Computed values

| compound | symmetry | case | functional | electronic DOS in a window of about ±0.2 eV centered on the Fermi energy [states/eV per atom] | strain energy per atom [meV per atom] | mean in-plane stress σ<sub>∥</sub> (positive = tensile) [GPa] |
|---|---|---|---|---|---|---|
| trigonal Mg<sub>2</sub>ScAs<sub>2</sub> | No. 164 | ε<sub>biax</sub> = -1% in the (10-10) plane | HSE06+D3(BJ) | 0.350 | 1.330 | -1.159 |